First-principles data

compound, space group, system, theory, remark, result
PdNiCu intermetallic, I4mm, "(110) facet, thickness t = 9.4 Å", hybrid DFT (HSE06), doubtful: it includes the strain energy of another functional's geometry, surface energy 0.96 J/m^2
potassium rhodium telluride KRhTe₂, R3m, -, DFT-PBEsol, -, B_0 45 GPa
cubic quadruple perovskite LaMn₇O₁₂, -, "germanium replacing manganese (Ge_Mn) (4-fold site), 1/14 substitution", DFT (r2SCAN), -, substitution energy 2.41 eV
calcium titanium iridium germanide CaTiIr₂Ge, I-4m2, "neutral titanium vacancy defect (Vac_Ti), 25-atom cell, μ_i = μ_i(pure element)", DFT (r2SCAN), -, defect formation energy 2.72 eV
Li5CuO4, C2/m, "neutral Li vacancy (site 2 of 3), 40-atom cell", DFT (r2SCAN), -, mean outward relaxation of the nearest neighbours around the defect 0.172 Å; largest atomic shift in the host crystal 0.266 Å
Sc6MnZnN2, R32, -, MVS, -, D(E) averaged from about 0.4 eV below to about 0.4 eV above E_F 0.484 states/eV per atom; spin polarization around the Fermi energy -40.26 %; largest local spin magnetic moment μ_spin 4.118 Bohr magnetons
RuNiCuAl2, I4mm, "(100) surface, 4.4 Å film", DFT-PBEsol, -, work function φ 4.20 eV
GaAl₅ intermetallic, P-3m1, "(10-10) facet, thickness t = 7.4 Å", DFT (r2SCAN), -, D(E) averaged from about 0.2 eV below to about 0.2 eV above E_F 0.396 states/eV per atom